First-principles data

Crystal; Space group; Method; Mean atomic volume [Å³ per atom]
TlInO2; R-3m; r2SCAN meta-GGA; 16